First-principles data

Task: estimate the DFT-PBEsol result for Cs2CaI2Cl2 (space group I4/mmm) (remark: doubtful: the cell and its end members may not have kept one structure).
Answer: energy of mixing from Cs2CaI4 and Cs2CaCl4 in the I4/mmm structure 66.18 meV/atom